| compound | space group | system | method | remark | result | experiment |
|---|---|---|---|---|---|---|
| LuYO3 | C2/m, monoclinic | - | MACE-MPA-0+D3(BJ) (machine-learned potential) | - | Debye temperature (elastic) 381.1 K | - |
| GaAs(110) surface | - | 4.0-Å-thick slab | PBE | doubtful: it includes the strain energy of another functional's geometry | surface formation energy 0.47 J/m^2 | surface energy = 0.86 J/m² (zinc-blende, (110) face) |
| SnGe(11-20) surface | R-3m, rhombohedral | 6.5-Å-thick slab passivated with hydrogen | r2SCAN | doubtful: it includes the strain energy of another functional's geometry | γ (relative to bulk and molecular H2) 0.278 J/m^2 | - |
| L12 AgPt3(111) surface | Pm-3m, cubic | 9.1-Å-thick slab | r2SCAN+rVV10 | - | work function 5.37 eV | - |
| CdScInO4(11-20) surface | R3m, rhombohedral | 8.7-Å-thick slab | PBE | - | average nearest-neighbour interatomic distance 2.096 angstrom; geometric slab thickness excluding atomic radii 7.471 angstrom; shortest interatomic distance 1.933 angstrom | - |
| Ti3NbC2 | Imm2 | neutral Ti vacancy (site 3 of 3), 24-atom cell | PBEsol | - | average DOS within approximately ±0.4 eV of the Fermi level 0.628 states/eV per atom | - |
| Al2CTe(11-20) surface | R3m, rhombohedral | 9.1-Å-thick slab | PBE | - | IP 4.40 eV | - |
| Ta4RuNi | I422 | (100) surface, 6.3 Å film | PBE | - | average DOS within approximately ±0.2 eV of the Fermi level 1.052 states/eV per atom | - |
| HfTi4N5(001) surface | Immm, orthorhombic | 7.6-Å-thick slab | SevenNet-0 (machine-learned potential) | - | surface formation energy 2.46 J/m^2 | - |
| WTe2 | Pmn21 | - | PBE+D3(BJ) | - | average DOS within approximately ±0.4 eV of the Fermi level 0.295 states/eV per atom | - |
| IrNi2Cu2Al5 | Cm, monoclinic | - | MACE-MPA-0 (machine-learned potential) | - | average volume per atom 14.0 Å³/atom | - |
| Mo2S3Te | P3m1 | neutral Mo interstitial, 24-atom cell | r2SCAN+rVV10 | doubtful: the moment doesn't fit the electron count, so bands are partly filled on this k-mesh | total spin magnetic moment of the cell 0.872 μB; largest single-site spin moment (m_max) 0.392 μB | - |
| MgAg | R-3m, rhombohedral | - | PBEsol | - | average DOS within approximately ±0.4 eV of the Fermi level 0.295 states/eV per atom | - |
| GeSi3(010) surface | Imm2, orthorhombic | 12.8-Å-thick slab passivated with hydrogen | PBEsol | - | IP 4.40 eV | - |
| polar orthorhombic ZrO2(100) surface | - | 5.3-Å-thick slab | PBE | - | average nearest-neighbour interatomic distance 2.011 angstrom; geometric slab thickness excluding atomic radii 4.531 angstrom; shortest interatomic distance 2.006 angstrom | - |
| PtCoOSe | R3m | (11-20) surface, 9.2 Å film | PBE | doubtful: it includes the strain energy of another functional's geometry | surface formation energy 0.52 J/m^2 | - |